{"formula": "PbGe", "sg": "F-43m", "case": "(110) surface, 9.1 Å film", "xc": "DFT (PBE)", "calculated E_gap [eV]": 0.00}
{"formula": "TiNbRu₄Al₂", "sg": "R3̄m", "case": "(101̄0) surface plane, 6.3 Å film", "xc": "r2SCAN meta-GGA", "remark": "doubtful: it includes the strain energy of another functional's geometry", "surface energy γ [J/m2]": 2.95}
{"formula": "BaMgGe", "case": "(100) film, about 12 Å thick", "xc": "DFT (PBEsol)", "calculated E_gap [eV]": 0.00}
{"formula": "AuInSn", "sg": "R3̄m", "case": "(112̄0) surface plane, 9.3 Å film", "xc": "PET-MAD-S 1.6 (machine-learned potential)", "surface energy γ [J/m2]": 0.59}